Calculated properties

With r²SCAN+rVV10, we obtain for orthorhombic Ag$_3$CdIn$_4$ (space group Amm2) a net magnetic moment of 0.00 μB per atom.